Calculated properties

[r²SCAN] B1 Lu12 O42 P1 Zr10 (space group No. 8), (10-1) slab: surface energy γ = 1.20 J m-2
[r²SCAN] Hf2AuC (space group Pmmn): cell volume per atom = 16.4 Å³ per atom
[HSE06] gallium monoselenide (GaSe) (space group No. 164): theoretical direct gap E_g^dir = 1.63 eV, theoretical band gap with SOC = 1.60 eV [expt.: GaSe (phase not stated): smallest direct gap = 2.13 eV (single crystal, 10 K, direct, at zone centre, n=1 exciton energy plus binding energy, excitonic reflection spectrum), band gap = 2.0 eV]
[r²SCAN] Y3Zr2Pt3 (space group P63/mcm): cell volume per atom = 22.3 Å³ per atom
[r²SCAN] Ga4 Mn1 Ni2 (space group No. 166): density = 7.83 g/cm^3, decomposition energy (negative if stable) = 28 meV atom⁻¹, cohesion energy = 3.76 eV per atom, DOS(E_F) = 0.41 per eV per atom
[r²SCAN] Ag4 O5 Si1 (space group No. 82): maximum local magnetic moment = 0.59 Bohr magnetons, μ_0M_s = 0.17 T, modulus of the electron spin polarization P(E_F) = 100 %
[r2SCAN+rVV10] Mg7Hg8TcSe8S8 (space group R3m): cell volume per atom = 25.7 Å³ per atom
[r2SCANh] Ca16La7BeSb8O48 (space group P1): cell volume per atom = 13.7 Å³ per atom
[r²SCAN] ordered ZnGe0.5Si0.5As2 (space group No. 82), (211) slab: surface energy γ = 0.81 J m-2
[r²SCAN] HfNTe (space group P2/c): G = 19 GPa, Young's modulus E = 47 GPa
[r2SCAN+rVV10] Al13 Mg1 Na1 Te20 (space group No. 1): theoretical band gap = 1.79 eV
[HSE06] rock-salt SrO (space group Fm-3m): HSE06 Fermi surface complexity factor for electrons = 3.5, m_e* (HSE06, lightest direction) = 0.52 m₀, m_e* (HSE06, heaviest direction) = 0.52 m₀, assured n-type complexity factor calculated with the HSE06 hybrid functional = 3.5, assured electron density-of-states effective mass (HSE06) = 1.19 m₀, minimum direct CB1–CB2 splitting near the CBM (HSE06, up to 5 eV) = 4.46 eV
[r²SCAN] Co2 Mn1 Sn3 (space group No. 65): density = 8.19 g/cm^3, decomposition energy (negative if stable) = 83 meV atom⁻¹, cohesion energy = 3.75 eV per atom, DOS(E_F) = 0.32 per eV per atom
[r²SCAN] Mg2 N2 Ti3 (space group No. 194): G = 82 GPa, Young's modulus E = 198 GPa
[r²SCAN] lead pyroarsenate (Pb2As2O7) (space group No. 12), (001) slab (remark: perhaps lowered by a distortion): surface energy γ = 0.27 J m-2
[r²SCAN] barium lithium fluoride (LiBaF3) (space group No. 221), (110) slab: surface energy γ = 0.66 J m-2